## TiN(100) (clean surface), reaction [C8H17S]* + MoO2Cl2 → Cl* + [C8H17S]MoO2Cl* at a full inhibitor layer of 1-octanethiol (bound by OctSH → C8H17S* + ½ H2; 5.6 per nm²), less one molecule per cell,, slab cell with a surface area of 1.78 nm²
optB88-vdW//r2SCAN+rVV10 results
remark: not checked against measurements; the reference layer relaxed to a lower form; the top may be a constrained point on the way into the layer; the top of the way in, as none of the reaction's own was located
transition-state energy relative to the separated reactants: -0.06 eV

## bare (111) face of copper, reaction Cu-[C4H11Si]* + HfCl4 → Cu-HfCl3* + [C4H11Si]Cl at a full inhibitor layer of butylsilane (bound by SiH3(nBu) → SiC4H11* + ½ H2; 6.1 per nm²), slab cell with a surface area of 1.48 nm²
rev-vdW-DF2//r2SCAN+rVV10 results
remark: not checked against measurements; a surface atom is drawn up, over an unknown barrier; from a constrained structure, not a true saddle
transition-state energy relative to the separated reactants: 6.53 eV
barrier height measured from the adsorbed state: 6.83 eV

## bare (0001) face of ruthenium, reaction Hf(NMe2)4 → Hf(NMe2)3* + NMe2* (Hf(NMe2)4 = tetrakis(dimethylamido)hafnium) at a full inhibitor layer of CF3C2H4SH (bound by CF3C2H4SH → C3H4SF3* + ½ H2; 5.7 per nm²), slab cell with a surface area of 1.57 nm²
rev-vdW-DF2//r2SCAN+rVV10 results
remark: not checked against measurements; a surface atom is drawn up, over an unknown barrier; from a constrained structure, not a true saddle; the inhibitors move aside, over an unknown barrier
transition-state energy relative to the separated reactants: 7.14 eV
barrier height measured from the adsorbed state: 7.58 eV
E_TS(inhibited) − E_TS(uninhibited), each at its best site: 9.70 eV

## amorphous WO3 with an OH density of 4.1 nm⁻², as a model of native W oxide, reaction [C4H9O3P]H* + HfCl4 → [C4H9O3P]HfCl3* + HCl at a full inhibitor layer of butylphosphonic acid (bound by BuPO3H2 + OH* → PC4H10O3* + H2O; 1.4 per nm²), slab cell with a surface area of 1.46 nm²
ωB97M-V//r2SCAN+rVV10 results
remark: not checked against measurements; an unconfirmed saddle; one patch of a glass that a learned potential made
transition-state energy relative to the separated reactants: -0.67 eV
barrier height measured from the adsorbed state: 0.58 eV

## α-cristobalite SiO2(101) slab terminated by single silanols at a coverage of 4.9 nm⁻², reaction O-H* + HfCl4 → O-HfCl3* + HCl at a full inhibitor layer of (dimethylamino)trimethylsilane (bound by SiMe3(NMe2) + H* → SiC3H9* + C2H7N; 2.5 per nm²), slab cell with a surface area of 1.63 nm²
ωB97M-V//r2SCAN+rVV10 results
remark: not checked against measurements; from a constrained structure, not a true saddle; the true top may be higher
transition-state energy relative to the separated reactants: 0.15 eV
E_TS(inhibited) − E_TS(uninhibited), each at its best site: 0.87 eV

## amorphous HfO2 surface with 6.7 F atoms per nm², reaction F* + HfCl4 → Cl* + HfFCl3 at a full inhibitor layer of aniline (bound by aniline → aniline*; 3.3 per nm²), slab cell with a surface area of 1.19 nm²
ωB97M-V//r2SCAN+rVV10 results
remark: not checked against measurements; one patch of a glass that a learned potential made; the slab has a lower form; the top may be a constrained point on the way into the layer
transition-state energy relative to the separated reactants: -0.20 eV

## bare (110) face of molybdenum, reaction [C4H9S]* + InCp → C5H5* + [C4H9S]In (InCp = (cyclopentadienyl)indium) at a full inhibitor layer of butanethiol (bound by BuSH → C4H9S* + ½ H2; 5.9 per nm²), slab cell with a surface area of 1.54 nm²
r2SCAN+rVV10 results
remark: not checked against measurements; a higher saddle may lie on the way; an unconfirmed saddle
transition-state energy relative to the separated reactants: 1.98 eV
barrier height measured from the adsorbed state: 2.26 eV

## bare (111) face of platinum, reaction Ru(tmm)(CO)3 → C7H5O3Ru* + H* (by C-H scission; Ru(tmm)(CO)3 = tricarbonyl(trimethylenemethane)ruthenium) at a full inhibitor layer of butanal (bound by butanal → C4H7O* + ½ H2; 5.4 per nm²), slab cell with a surface area of 1.67 nm²
rev-vdW-DF2//r2SCAN+rVV10 results
remark: not checked against measurements; a higher saddle may lie on the way; an unconfirmed saddle; the inhibitors move aside, over an unknown barrier; the reference layer relaxed to a lower form
transition-state energy relative to the separated reactants: 3.13 eV
barrier height measured from the adsorbed state: 3.47 eV
E_TS(inhibited) − E_TS(uninhibited), each at its best site: 5.46 eV

## bare W(110), reaction Hf(OiPr)4 → C12H27HfO4* + H* (by C-H scission; Hf(OiPr)4 = tetraisopropoxohafnium) at a full inhibitor layer of butanethiol (bound by BuSH → C4H9S* + ½ H2; 6.1 per nm²), 1.48 nm² cell
rev-vdW-DF2//r2SCAN+rVV10 results
remark: not checked against measurements; from a constrained structure, not a true saddle; the inhibitors move aside, over an unknown barrier
transition-state energy relative to the separated reactants: 4.25 eV
barrier height measured from the adsorbed state: 4.89 eV
E_TS(inhibited) − E_TS(uninhibited), each at its best site: 7.02 eV

## amorphous Al2O3 surface with 7.2 F atoms per nm², reaction Ru(tmm)(CO)3 → Ru(tmm)(CO)2* + CO (Ru(tmm)(CO)3 = tricarbonyl(trimethylenemethane)ruthenium) at a full inhibitor layer of aniline (bound by aniline → aniline*; 0.9 per nm²), slab cell with a surface area of 1.11 nm²
r2SCAN+rVV10 results
remark: not checked against measurements; an unconfirmed saddle; one patch of a glass that a learned potential made; the slab has a lower form
transition-state energy relative to the separated reactants: 1.11 eV
barrier height measured from the adsorbed state: 1.85 eV
E_TS(inhibited) − E_TS(uninhibited), each at its best site: 0.62 eV

## Co(0001), with a full layer of H in fcc hollows, reaction Ru(EtCp)2 → Ru(EtCp)* + EtCp* (Ru(EtCp)2 = bis(ethylcyclopentadienyl)ruthenium), 0.84 nm² cell
r2SCAN+rVV10 results
remark: this method missed its lab check on barriers; a higher saddle may lie on the way; an unconfirmed saddle
transition-state energy relative to the separated reactants: 1.25 eV

## bare cubic TaN(100), distorted, reaction Hf(NMe2)4 → C8H23HfN4* + H* (by C-H scission, on the surface's metal atoms; Hf(NMe2)4 = tetrakis(dimethylamido)hafnium) at a full inhibitor layer of aniline (bound by aniline → C6H6N* + ½ H2; 3.9 per nm²), less one molecule per cell,, slab cell with a surface area of 1.54 nm²
r2SCAN+rVV10 results
remark: not checked against measurements; from a constrained structure, not a true saddle; its electronic state is in doubt; the ideal slab's distortion is peculiar to this cell
transition-state energy relative to the separated reactants: -0.03 eV
E_TS(inhibited) − E_TS(uninhibited), each at its best site: 3.39 eV